an extra H atom in amorphous Ti35Al15N50 (in one cell, at the most stable site, with nearby atoms Al 1.72, Al 1.87, Ti 2.24 Å away) was studied in r2SCAN (remark: a learned potential made the glass), where its lowest of the three H vibrational frequencies with host atoms fixed equals 928 1/cm, its second-highest of the three vibrational frequencies of H in the frozen host equals 1158 1/cm and its frequency of the highest of three localized H vibrations with the host held fixed equals 1499 1/cm.

an interstitial H atom beneath the Ru(0001) surface (weakest-bound of 9 H_ads per cell (15.7 nm⁻²) taken to its lowest-energy site with depth between 2.15 and 4.3 Å, the rest remaining H_ads) was studied in rev-vdW-DF2, where its lowest of the three vibrational frequencies of H (host atoms fixed) equals 872 1/cm, its H vibrational frequency (second highest of three modes, frozen lattice) equals 945 1/cm and its frequency ν of the stiffest of the three localized H modes with the host held fixed equals 946 1/cm.

Within rev-vdW-DF2, subsurface interstitial H under the Al-terminated θ-CuAl2(001) surface (the most weakly bound atom of an adsorbed layer of 9.6 H atoms/nm² (7 per cell), with the others left on the surface, most stable site up to 2.15 Å deep) is found to have a lowest of the three vibrational frequencies of H (host atoms fixed) of 569 1/cm, a H vibrational frequency (second highest of three modes, frozen lattice) of 898 1/cm and a frequency ν of the stiffest of the three localized H modes with the host held fixed of 1630 1/cm.

an adatom of hydrogen on the (110)-oriented molybdenum surface (weakest-bound H at 10.7 atoms/nm² (6/cell), most stable site, others still adsorbed) was studied in rev-vdW-DF2, where its lowest of the three vibrational frequencies of H (host atoms fixed) equals 774 1/cm, its H vibrational frequency (second highest of three modes, frozen lattice) equals 823 1/cm and its frequency ν of the stiffest of the three localized H modes with the host held fixed equals 1187 1/cm.

one additional H atom incorporated in an amorphous Ni₅₀Zr₅₀ matrix (one cell, ground-state site, nearby Zr at 2.05, 2.09, 2.16 and 2.16 Å) was studied in r2SCAN (remark: a learned potential made the glass), where its lowest of the three H vibrational frequencies with host atoms fixed equals 891 1/cm, its second-highest of the three vibrational frequencies of H in the frozen host equals 951 1/cm and its frequency of the highest of three localized H vibrations with the host held fixed equals 1295 1/cm.